We ran PBEsol0 on Rb₃KIn₄Sb₄H₄ [R3m] (remark: doubtful: it includes the strain energy of another functional's geometry) and found that its mixing enthalpy with respect to R3m KInSbH and R3m RbInSbH is 0.245 meV per atom.